Compound, Case, Theory, Remark, Thermochemical threshold at 0 K [eV]
gas-phase DI channel e⁻ + TiCl3(NH3) → 2e⁻ + TiCl2(NH3)⁺ + Cl, -, CCSD(T)//ωB97X-D3(BJ), not checked against measurements; some of this molecule's thresholds have a large triples correction, 11.34
gas-phase dissociative ionization e⁻ + AlMe2(dmae) → AlMe(dmae) + CH3⁺ + 2 e⁻, dmae: 2-dimethylaminoethoxo, B2GP-PLYP-D3(BJ)//ωB97X-D3(BJ), not checked against measurements, 13.41
dissociative electron attachment to gas-phase La(OH)3 forming OH⁻ and La(OH)2, -, PBE0-D3(BJ)//ωB97X-D3(BJ), not checked against measurements, 3.41
gas-phase reaction e + AsHI → AsH + I⁺ + 2e, -, r2SCAN-D4//ωB97X-D3(BJ), not checked against measurements, 12.53
dissociative electron attachment to gas-phase Hf(OH)3 producing Hf(OH)2⁻ and OH, -, ωB97M-V//ωB97X-D3(BJ), not checked against measurements, 5.23
gas-phase ion-pair formation e⁻ + CH2=CHCN → CHCHCN⁺ (rearranged) + H⁻ + e⁻, parent molecule: acrylonitrile, PBE0-D3(BJ)//ωB97X-D3(BJ), not checked against measurements, 13.06
the gas-phase ion-pair formation e⁻ + WCl5(NCMe) → WCl5⁻ + MeCN⁺ + e⁻, NCMe: acetonitrile, PBE0-D3(BJ)//ωB97X-D3(BJ), not checked against measurements, 9.34
the gas-phase dissociative electron attachment e⁻ + SiMe2(SMe) → SiMe(SMe)⁻ + CH3, -, B2GP-PLYP-D3(BJ)//ωB97X-D3(BJ), not checked against measurements, 1.70
gas-phase DEA reaction e⁻ + BH → B + H⁻, -, ωB97M-V//ωB97X-D3(BJ), not checked against measurements, 2.78
the gas-phase dissociative ionization e⁻ + GaF3(C2H4) → GaF2(C2H4)⁺ + F + 2 e⁻, -, PBE0-D3(BJ)//ωB97X-D3(BJ), not checked against measurements, 12.75
gas-phase dissociative ionization e⁻ + GeMe(NH2) → GeMe⁺ + NH2 + 2 e⁻, -, B2GP-PLYP-D3(BJ)//ωB97X-D3(BJ), not checked against measurements, 10.73
gas-phase dissociative electron attachment e⁻ + Ru(allyl)Br(CO)2 → Ru(allyl)Br(CO)⁻ + CO, -, r2SCAN-D4//ωB97X-D3(BJ), not checked against measurements, -0.28